Computed values

Compound, Symmetry, Case, expt., Functional, Remark, Result
zinc metastannate, R3c, under biaxial strain of +1% in the (0001) plane, -, LDA, doubtful, ε_∞ (isotropic average) 5.357; static refractive index n(0) averaged over directions 2.315
Sr2AlBiO6, Fm-3m, lattice fixed to that of Sr2AlTaO6, -, PBE, doubtful, ε_∞ (isotropic average) 4.676; static refractive index n(0) averaged over directions 2.163
antifluorite potassium telluride, -, -, -, PBE+D3, -, ε_∞ (isotropic average) 3.478; static refractive index n(0) averaged over directions 1.865; birefringence Δn (n_e − n_o) 0.000
gallium(II) sulfide, P-6m2, under biaxial strain of +1.5% in the (0001) plane, "unstrained GaS (P63/mmc): refractive index 2.715 (at 633 nm); unstrained GaS (hexagonal, P63/mmc): electronic permittivity 6.7 (in the basal plane)", PBE+D3(BJ), doubtful, ε_∞ (isotropic average) 6.640; static refractive index n(0) averaged over directions 2.577
HfSnS2Se2, P3m1, -, -, PBE+D3(BJ), doubtful, ε_∞ (isotropic average) 9.883; static refractive index n(0) averaged over directions 3.144
cubic barium zirconate, Pm-3m, +2.4% uniaxial strain parallel to [111], unstrained BaZrO3 (Pm-3m): electronic permittivity 4, PBEsol, -, ε_∞ (isotropic average) 4.943
Sn4Se5S3, Cm, -, -, PBE+D3(BJ), doubtful, ε_∞ (isotropic average) 10.92; static refractive index n(0) averaged over directions 3.304
SnSi4C5, I-4m2, -, -, PBE, doubtful, ε_∞ (isotropic average) 7.597; static refractive index n(0) averaged over directions 2.756
orthorhombic calcium chloride, Pnnm, under biaxial strain of +2.4% in the (010) plane, "unstrained CaCl2 (Pnnm): refractive index 1.52 (at 589 nm, 298 K)", PBEsol, -, ε_∞ (isotropic average) 2.776; static refractive index n(0) averaged over directions 1.666
YInN2, P3m1, -, -, LDA, doubtful, ε_∞ (isotropic average) 7.885; static refractive index n(0) averaged over directions 2.808
InGaAlP3, P3m1, -, -, PBEsol, doubtful, ε_∞ (isotropic average) 9.982
rock-salt RbF, Fm-3m, -, "electronic permittivity 1.96, refractive index 1.396 (cubic, at 589 nm)", revPBE, -, ε_∞ (isotropic average) 1.978; static refractive index n(0) averaged over directions 1.406; birefringence Δn (n_e − n_o) 0.000
α-lithium nitride, -, -, "refractive index 2.12 (at 589 nm, only one index listed)", PBE, -, ε_∞ (isotropic average) 5.865; static refractive index n(0) averaged over directions 2.422
rubidium bromide, Pm-3m, -, RbBr (Fm-3m): refractive index 1.53 (at 1550 nm); RbBr (phase not stated): electronic permittivity 2.34 (squared refractive index extrapolated from visible to infinite wavelength), LDA, -, ε_∞ (isotropic average) 3.172; static refractive index n(0) averaged over directions 1.781; birefringence Δn (n_e − n_o) 0.000
zinc silicon nitride, R3m, under 3 GPa pressure, -, PBE+D3(BJ), doubtful, ε_∞ (isotropic average) 5.892
titanium orthosilicate, Cmmm, "-2.25% strain along the [100] axis, no transverse cell relaxation", -, PBE, doubtful, ε_∞ (isotropic average) 5.702
InScNP, P3m1, "ε_biax = +2.25% in the (0001) plane, all other strains zero", -, PBE, doubtful, ε_∞ (isotropic average) 8.996
InAlN2, P3m1, -, -, PBEsol, doubtful, ε_∞ (isotropic average) 6.411
perovskite-type rubidium niobate, Amm2, -, -, PBEsol, -, ε_∞ (isotropic average) 5.381; static refractive index n(0) averaged over directions 2.320
Al2AsP, P-4m2, "-1.5% strain along the [110] axis, no transverse cell relaxation", -, PBE+D3(BJ), -, ε_∞ (isotropic average) 8.781
spinel CdRh2O4, -, -, -, PBEsol, doubtful, ε_∞ (isotropic average) 9.803; static refractive index n(0) averaged over directions 3.131
zinc-blende aluminum antimonide, -, under biaxial strain of +1% in the (111) plane, "unstrained AlSb (zincblende, F-43m): electronic permittivity 9.88 (300 K), refractive index 3.4 (at 785 nm)", PBEsol, doubtful, ε_∞ (isotropic average) 12.19; static refractive index n(0) averaged over directions 3.491
GePN3, Amm2, -, -, PBE+D3(BJ), doubtful, ε_∞ (isotropic average) 4.826; static refractive index n(0) averaged over directions 2.197
ScAlN2, P4/mmm, +1% biaxial strain in the (110) plane, -, PBE, doubtful, ε_∞ (isotropic average) 9.311
antifluorite potassium selenide, -, -, -, PBE+D3, -, ε_∞ (isotropic average) 3.304; static refractive index n(0) averaged over directions 1.818; birefringence Δn (n_e − n_o) 0.000
Al3PAsSb, Cm, "ε_biax = +4.5% in the (001) plane, all other strains zero", -, PBEsol, doubtful, ε_∞ (isotropic average) 10.93
wurtzite BP, P63mc, +1% biaxial strain in the (0001) plane, "unstrained BP (zincblende, F-43m): electronic permittivity 8.6", PBEsol+D3(BJ), -, ε_∞ (isotropic average) 9.284
3C-SiC, F-43m, at 7.5 GPa, "SiC (3C, F-43m) at ambient pressure: electronic permittivity 6.5; SiC (phase not stated) at ambient pressure: size of the birefringence 0.043 (single crystal, at 589 nm); SiC (β, F-43m) at ambient pressure: refractive index 2.63 (at 589 nm)", PW91, -, ε_∞ (isotropic average) 6.875; static refractive index n(0) averaged over directions 2.622; birefringence Δn (n_e − n_o) 0.000
α-magnesium chloride, R-3m, -, refractive index 1.675 (at 589 nm), PBE, -, ε_∞ (isotropic average) 2.890; static refractive index n(0) averaged over directions 1.700; birefringence Δn (n_e − n_o) -0.080
aluminum arsenide, F-43m, lattice fixed to that of AlP, "unstrained AlAs (F-43m): electronic permittivity 8.16 (300 K), refractive index 3.18 (near the band-gap wavelength)", LDA, -, ε_∞ (isotropic average) 9.106; static refractive index n(0) averaged over directions 3.018; birefringence Δn (n_e − n_o) 0.000
Cu2GaInO4, P-3m1, -, -, PBEsol, doubtful, ε_∞ (isotropic average) 5.724
cubic zinc sulphide, -, -, "electronic permittivity 5 (zincblende), refractive index 2.4 (β); ZnS (wurtzite, P63mc): size of the birefringence 0.004 (single crystal, at 1400 nm)", PBE+D3(BJ), -, ε_∞ (isotropic average) 5.914; static refractive index n(0) averaged over directions 2.432; birefringence Δn (n_e − n_o) 0.000